{"compound": "indium monoarsenide", "space_group": "F-43m", "system": "fully relaxed (001)[110] shear deformation", "method": "r²SCAN", "strain energy (at 1.4% shear strain) [meV/atom]": 0.7, "strain energy (at 3.5% shear strain) [meV/atom]": 4.1, "strain energy (at 7% shear strain) [meV/atom]": 16.6, "strain energy (at 10.5% shear strain) [meV/atom]": 37.1, "strain energy (at 14% shear strain) [meV/atom]": 65.1, "strain energy (at 17.5% shear strain) [meV/atom]": 99.8}
{"compound": "clean GaAs(110) surface", "system": "N atom (bonded to 2 C and Hf; one of 2 alike) of intact adsorbed HfCp(NMe2)3, surface coverage 0.74 nm⁻²", "method": "HSE06 ΔSCF on r2SCAN+rVV10 geometries", "remark": "its lab check passed, but had no case like this", "core-level N 1s binding energy (from the vacuum level of the adsorbate-free surface, calibrated to one measured line) [eV]": 403.12}
{"compound": "isolated Au adatom on Ti(0001) under 1.5% biaxial tensile strain", "method": "PBEsol", "remark": "the same calculation in r2SCAN+rVV10 missed its lab check on metal adatoms", "adsorption energy from the free atom (negative if bound) [eV]": -4.688}
{"compound": "bare anatase TiO2 (001) slab", "system": "etch step CF3I(g) → CF3 (on 1 O and 1 Ti) + I (on 1 Ti), with the surface's Ti-O parted (CF3I breaking its C-I bond), lateral cell area of 1.28 nm²", "method": "r2SCAN+rVV10", "remark": "not checked against measurements; the surface is metastable, as it has a lower form", "adsorption energy before reaction (negative if bound) [eV]": -0.86, "reaction energy (from the separated reactants to the product) [eV]": -2.71}
{"compound": "gaseous PHBr", "system": "name: bromohydridophosphorus", "method": "binary-encounter-Bethe (BEB) theory on G0W0 levels//ωB97X-D3(BJ)", "remark": "not checked against measurements", "total electron-impact ionization cross section at 10 eV [Å²]": 0.0940, "total electron-impact ionization cross section at 12 eV [Å²]": 0.583, "total electron-impact ionization cross section at 15 eV [Å²]": 2.06, "total electron-impact ionization cross section at 20 eV [Å²]": 4.25, "total electron-impact ionization cross section at 30 eV [Å²]": 6.92, "total electron-impact ionization cross section at 50 eV [Å²]": 8.53}
{"compound": "beta-gallium sesquioxide", "space_group": "C2/m", "system": "complex formed by substitutional iron on the gallium site and substitutional calcium on the gallium site, charge +1, spin 3/2, on the Ga site with 6 O at a mean 2.00 Å and the Ga site with 6 O at a mean 2.00 Å, about C1 symmetry, nucleus: Ga with 6 O at 1.91 to 2.11 Å, 3.06 Å from the atom with the most spin", "method": "DD-PBE0 on HSE06 geometries", "remark": "the ground state is unsure", "quadrupole coupling eQVzz/h of ⁶⁹Ga [MHz]": 14.2, "net spin on the atom (in its Voronoi cell) [electrons]": 0.002}
{"compound": "tungsten monocarbide", "space_group": "P-6m2", "system": "interstitial chromium atom", "method": "r²SCAN", "Bader charge of Cr [e]": 0.33, "magnetic moment of Cr [μB]": 0, "relaxation volume [Å³]": 15.4, "shortest Cr-C distance [Å]": 1.88, "shortest Cr-W distance [Å]": 2.32}
{"compound": "AbA–BcB stacking of bilayer MoSSe with its Se-Mo-S sheets in Se-to-Se contact", "system": "layers pressed together at 1 GPa, registry given from bottom to top, anions as capital letters", "method": "HSE06 on r2SCAN+rVV10 geometries", "remark": "not checked against measurements", "calculated band gap [eV]": 1.79}
{"compound": "pre-reaction complex of the gas-phase protolysis RhCl(CO)2 + CH3C(O)OH → Rh(CH3C(O)O)(CO)2 + HCl", "system": "in the singlet electronic state", "method": "ωB97X-D3(BJ)", "entropy at 298 K and 1 bar relative to the separated reactants [J/(mol K)]": -179.3, "total Hirshfeld charge on the first reactant's atoms [e]": -0.09}
{"compound": "bare Rh(111) slab", "system": "C atom (in CH2; bonded to 2 H, and to 3 Rh of the surface) of the adsorbed product of the step Me* → CH2* + H* (earlier: Me is adsorbed alone), surface coverage 1.01 nm⁻²", "method": "RPBE ΔSCF on r2SCAN+rVV10 geometries", "remark": "the product may have lower forms", "core-level C 1s binding energy (from the Fermi level, calibrated to one measured line) [eV]": 283.72}
{"compound": "SnS2 under PtSSe (S-Pt-Se from the bottom), AbC BaC-stacked bilayer", "system": "anion positions in capital letters, lowest plane first, strained to remove the lattice mismatch", "method": "HSE06-D3(BJ) on r2SCAN+rVV10 geometries", "remark": "not checked against measurements; sensitive to the layer spacing, which this method didn't relax", "energy relative to AbC AcB stacking [meV per unit cell]": -8.38}
{"compound": "amorphous In-Ga oxide (In:Ga = 1:2)", "system": "In atom (bonded to 5 O; to 6 O without the defect; 2.37 Å from the defect) at an O vacancy (charge +2; the missing O was bonded to 3 In and 1 Ga; nearest metals Ga at 2.3 Å, In at 2.3 Å, In at 2.4 Å, In at 2.7 Å and Ga at 2.9 Å)", "method": "LAK on r2SCAN geometries", "remark": "such values missed their lab check, which had only other elements; a learned potential made the glass", "quadrupole coupling C_Q of ¹¹⁵In [MHz]": 234}
{"compound": "near-interface As dangling bond in Al2O3/In0.5Ga0.5As(110) with two As-Ga back bonds and one As-In back bond", "system": "1.1 Å into the In0.5Ga0.5As from interface 2, the lower (110) face of In0.5Ga0.5As against Al2O3, total charge 0, reaction: As-H + H2O → As-OH + H2", "method": "RPBE", "remark": "one path at one site in one model; an end point may not be fully relaxed; not checked against measurements", "energy of the final state relative to the neutral passivated site alone and H2O in the gas [eV]": 1.52}
{"compound": "Hf0.5Zr0.5O2:Zn (3.12 cat%) in the monoclinic P21/c phase with compensating V_O on 1.56% of sites", "system": "in-plane cell vectors of the polar phase's (111) plane scaled by +2% biaxial strain, own orientation of lowest energy, one special quasi-random Zr16Hf15ZnO63 cell", "method": "r2SCAN+rVV10", "remark": "not checked against measurements", "mean static permittivity (at fixed strain)": 19.8, "static permittivity normal to the film (at fixed strain, with its long axis at about 55° to the film's normal, its twofold axis at about 55° to the film's normal and the normal within its obtuse angle)": 20.9, "mean optical permittivity": 4.84, "lowest principal static permittivity (at fixed strain)": 17.1, "middle principal static permittivity (at fixed strain)": 20.7, "highest principal static permittivity (at fixed strain)": 21.6}
{"compound": "diamond-cubic germanium", "system": "complex formed by a substitutional nitrogen atom and a substitutional carbon atom, at the measured lattice, charge 0, spin 1/2, about C3v symmetry, nucleus: Ge with 4 Ge at 2.44 to 2.50 Å, 3.88 Å from the atom with the most spin, mean of 6 alike", "method": "HSE06", "net spin on the atom (in its Voronoi cell) [electrons]": 0.008, "net s spin on the atom (in its PAW sphere) [electrons]": 0.001, "net p spin on the atom (in its PAW sphere) [electrons]": 0.005}
{"compound": "tantalum heminitride", "space_group": "P-31m", "system": "vacancy-assisted vanadium migration, replacing tantalum, with a tantalum-site vacancy as its partner", "method": "RPBE on r2SCAN geometries", "remark": "not checked against measurements; activation energies built on it missed their lab check", "migration barrier (within the (001) plane) [eV]": 3.40, "upper bound on the migration barrier (in all three dimensions) [eV]": 3.73, "top of the highest hop in which the guest moves (above the lowest guest-vacancy pair) [eV]": 2.80}
{"compound": "GeSe2 glass", "system": "reaction Se-Se + H2S → Se-SH + H-Se of one molecule with one Se-Se bond, at one 2.35 Å bond picked as typical, with the attacked Se bonded to 1 Se and 1 Ge, and the leaving Se to 1 Se and 1 Ge at an angle of 94° to the bond, at the transition state", "method": "r2SCAN+rVV10", "remark": "a learned potential made the glass; the highest of 2 saddles; leaves out any barrier to the bond's final parting; a higher saddle may lie on the way", "Bader charge of the attacked Se [e]": -0.17, "Bader charge of the leaving Se [e]": 0.06, "Bader charge of the molecule's S [e]": -0.36, "Bader charge of the transferred H [e]": 0.09}
{"compound": "bare α-Al2O3(0001)", "system": "F atom (bonded to Ti, and to Al of the surface; one of 3 alike) of intact adsorbed TiF4, coverage 0.73 per nm²", "method": "r2SCAN+rVV10", "remark": "partly dissociated, with a bond stretched by over 18%", "bond length F-Ti [Å]": 2.08, "bond length F-Al (to the surface) [Å]": 1.75, "height above the adsorbate-free surface's top heavy atom [Å]": 1.9}
{"compound": "clean GaN(10-10) surface", "system": "O atom (in O4Ru; bonded to Ru, and to N of the surface) of reacted RuO4 (split into O3Ru (on Ga and N) and O (on Ga)), surface coverage 1.01 nm⁻²", "method": "r2SCAN+rVV10", "remark": "other products may be lower", "bond length O-Ru [Å]": 1.89, "bond length O-N (to the surface) [Å]": 1.45, "height above the adsorbate-free surface's top heavy atom [Å]": 1.1}
{"compound": "dissociation of adsorbed SiClI into adsorbed SiI and Cl on Mo/Si-terminated tetragonal MoSi2(110)", "method": "rev-vdW-DF2", "remark": "this method missed its lab check", "activation barrier from the adsorbed reactant [eV]": 0.46}
{"compound": "aminated monoclinic HfO2(001), with 3.8 bridging NH2 and 3.8 bridging OH per nm²", "system": "surface O atom (bonded to H and 2 Hf; donating an H bond to F; 0.4 Å below the adsorbate-free surface's top heavy atom) beside reacted MoF6 (split into F5Mo (on O) and F (on Hf)), coverage 0.95 per nm²", "method": "r2SCAN ΔSCF on r2SCAN+rVV10 geometries", "remark": "its lab check passed, but had no case like this; the surface is metastable, as it has a lower form; other products may be lower", "core-level O 1s binding energy (from the vacuum level of the adsorbate-free surface, calibrated to one measured line) [eV]": 536.18, "core-level O 1s binding-energy shift (relative to the substrate's own line) [eV]": 1.47, "initial-state part of the O 1s shift (relative to the substrate's own line) [eV]": 0.55, "final-state (screening) part of the O 1s shift (relative to the substrate's own line) [eV]": 0.92}
{"compound": "amorphous In-Ga-Zn oxide (In:Ga:Zn = 2:3:1)", "system": "mean spectrum of 64 random O atoms, defect-free, 1 eV broadening, energy scale calibrated to ZnO's measured peak", "method": "r2SCAN with half a core hole", "remark": "such values missed their lab check; a learned potential made the glass", "onset of the O K-edge absorption (where the cross-section reaches 0.25 Mb) [eV]": 532.07, "centroid of the O K-edge absorption (over 528 to 548 eV) [eV]": 538.91, "peak energy of the O K-edge absorption (the only peak) [eV]": 537.5}
{"compound": "Zn substituting for Hf near the a-HfO2/a-In3GaZn2O8 interface", "system": "6-coordinated site (all O) in amorphous HfO2, 1.7 Å away from interface 2", "method": "HSE06", "remark": "one site in one model; shallow levels aren't counted", "stable charge with the Fermi level at the VBM of amorphous In3GaZn2O8 [e]": 2, "stable charge with the Fermi level at the CBM of amorphous In3GaZn2O8 [e]": -2}
{"compound": "Ta2AlC", "space_group": "P6_3/mmc", "system": "interstitial silver atom", "method": "RPBE on r2SCAN geometries", "remark": "not checked against measurements", "solution energy (against bulk Ag) [eV]": 2.31}